Simulation summary

compound, space group, system, method, remark, electron affinity χ [eV]
HgZnS2, Cm, "(010) surface, 5.9 Å film", HSE06, -, 3.95
ordered InAs0.2Sb0.8, I-4, "(100) face, 15.2 Å film", GAM, -, 3.54
Na3SbCo2O6, C2/m, "(010) surface, 9.1 Å film", HSE06, -, 1.90
ordered Cd0.2Hg0.8Te, Imm2, "(100) face, 9.2 Å film", HSE06, "doubtful: the cells may differ in a second way, such as a distortion that only some of them made, so their differences needn't come from the stated change", 4.01